DFT results

Formula; Symmetry; System; Functional; Remark; Result; experiment
Ga5Al3As7Sb; Pm; -; r²SCAN; -; "lattice parameter a 7.016 angstrom; lattice parameter b 4.055 angstrom; lattice constant c 13.44 angstrom"; -
Mn; P6₃/mmc; -; GGA-PBEsol; -; "lattice parameter a 2.453 angstrom; lattice constant c 7.920 angstrom; density 8.842 g/cm^3; mean nearest-neighbour (NN) spacing 2.434 angstrom; smallest interatomic separation 2.434 angstrom"; Mn (bcc): density 7.47 g/cm³
VMoO5; P4/n; Sb substituting for Mo, 1 in 4; GGA-PBEsol; -; "lattice parameter a 6.496 angstrom; lattice constant c 4.387 angstrom; average nearest-neighbor distance at the 4-coordinate dopant site 1.893 angstrom; atomic volume change ΔΩ/Ω0 -3.573 %"; -
double perovskite Ba₂LiOsO₆; -; S_O center, 4.17% S doping; r²SCAN; -; "lattice parameter a 8.183 angstrom; mean dopant–nearest-neighbour distance 2.265 angstrom; atomic volume change ΔΩ/Ω0 3.395 %"; -
Ti₄AlN₃ MAX phase; -; -; r²SCAN; -; "lattice parameter a 2.981 angstrom; lattice constant c 23.39 angstrom"; a = 2.99, c = 23.37 Å
La2ScGe2; P4/mbm; -; r²SCAN; -; "lattice parameter a 7.562 angstrom; lattice constant c 4.584 angstrom; density 5.930 g/cm^3; mean nearest-neighbour (NN) spacing 2.921 angstrom; smallest interatomic separation 2.679 angstrom"; -
CaFeNiSi2; I-4m2; Mo substituting for Fe, 1 in 5; r²SCAN; -; "lattice parameter a 3.923 angstrom; lattice constant c 9.975 angstrom; average nearest-neighbor distance at the 4-coordinate dopant site 2.414 angstrom; atomic volume change ΔΩ/Ω0 2.567 %"; -
Ta₂Co₂AlSb; I4̄2d; -; r²SCAN; -; "lattice parameter a 5.818 angstrom; lattice constant c 11.63 angstrom"; -
Y₂IrRh; Fm3̄m; -; r²SCAN; -; lattice parameter a 6.831 angstrom; -
Au₁₅AgIn₄; P4/mmm; Al_In center (site 2 of 2), substituted fraction x = 1/8; GGA-PBEsol; -; "lattice parameter a 4.149 angstrom; lattice constant c 20.41 angstrom; average nearest-neighbor distance at the 12-coordinate dopant site 2.873 angstrom; atomic volume change ΔΩ/Ω0 -0.776 %"; -
Hf₆C₅; R3̄m; Zr_Hf center (site 2 of 3), substituted fraction x = 1/18; GGA-PBEsol; -; "lattice parameter a 3.583 angstrom; lattice constant c 42.12 angstrom; average nearest-neighbor distance at the 4-coordinate dopant site 2.279 angstrom; atomic volume change ΔΩ/Ω0 0.240 %"; -
delafossite CuGaO2; R-3m; Zr substituting for Cu, 25% Zr; r²SCAN; -; "lattice parameter a 2.963 angstrom; lattice constant c 18.00 angstrom; average nearest-neighbor distance at the 2-coordinate dopant site 2.032 angstrom; atomic volume change ΔΩ/Ω0 4.778 %"; -
Rh3NiZn4; P4/mmm; Ga substituting for Zn (14-fold site), 12.5% Ga; r²SCAN; -; "lattice parameter a 2.969 angstrom; lattice constant c 11.71 angstrom; average nearest-neighbor distance at the 14-coordinate dopant site 2.703 angstrom; atomic volume change ΔΩ/Ω0 0.255 %"; -
In₂AlP₃; Pm; Zn_Al center (site 2 of 2), substituted fraction x = 1/4; r²SCAN; -; "lattice parameter a 7.029 angstrom; lattice parameter b 4.059 angstrom; lattice constant c 10.01 angstrom; average nearest-neighbor distance at the 4-coordinate dopant site 2.397 angstrom; atomic volume change ΔΩ/Ω0 -0.259 %"; -
Co₅Ga₄Al; P4/mmm; -; GGA-PBEsol; -; "lattice parameter a 2.839 angstrom; lattice constant c 14.16 angstrom; density 8.741 g/cm^3; mean nearest-neighbour (NN) spacing 2.454 angstrom; smallest interatomic separation 2.448 angstrom"; -
V₃Rh₂; I4/mmm; -; r²SCAN; -; "lattice parameter a 2.943 angstrom; lattice constant c 15.58 angstrom; density 8.830 g/cm^3; mean nearest-neighbour (NN) spacing 2.520 angstrom; smallest interatomic separation 2.510 angstrom"; -
ZrIrCoZn; F4̄3m; Fe_Ir center, substituted fraction x = 1/8; r²SCAN; doubtful: a missing or small moment may come from starting with too little spin, or none; "lattice parameter a 6.151 angstrom; average nearest-neighbor distance at the 8-coordinate dopant site 2.604 angstrom; atomic volume change ΔΩ/Ω0 -1.070 %"; -
YScAl₄; F4̄3m; -; r²SCAN; -; lattice parameter a 7.714 angstrom; -
CdZnO2; R3m; N substituting for O (next to 3 Cd and 1 Zn), 1 in 16; r²SCAN; -; "lattice parameter a 3.355 angstrom; lattice constant c 34.20 angstrom; average nearest-neighbor distance at the 4-coordinate dopant site 2.098 angstrom; atomic volume change ΔΩ/Ω0 0.036 %"; -
Ti2Ni-type Hf₂Rh; -; Sc_Hf center (6-fold site), substituted fraction x = 1/16; r²SCAN; -; "lattice parameter a 12.30 angstrom; average nearest-neighbor distance at the 6-coordinate dopant site 2.798 angstrom; atomic volume change ΔΩ/Ω0 -0.156 %"; -
K₂SO₃; P3̄m1; Ra_K center (site 3 of 3), substituted fraction x = 1/12; r²SCAN; -; "lattice parameter a 5.964 angstrom; lattice constant c 6.971 angstrom; average nearest-neighbor distance at the 17-coordinate dopant site 3.343 angstrom; atomic volume change ΔΩ/Ω0 0.879 %"; -
Mg₄Pd₅Au₄; P1̄; -; r²SCAN; -; "lattice parameter a 4.056 angstrom; lattice parameter b 7.472 angstrom; lattice constant c 7.478 angstrom"; -
IrCoGe₄; P4/mmm; In_Ir center, substituted fraction x = 1/4; r²SCAN; -; "lattice parameter a 4.077 angstrom; lattice constant c 5.993 angstrom; average nearest-neighbor distance at the 8-coordinate dopant site 2.760 angstrom; atomic volume change ΔΩ/Ω0 4.183 %"; -
pyrite-type SiN₂; -; Cr_Si center, substituted fraction x = 1/16; HSE; -; "lattice parameter a 4.438 angstrom; average nearest-neighbor distance at the 6-coordinate dopant site 1.950 angstrom; atomic volume change ΔΩ/Ω0 1.153 %"; -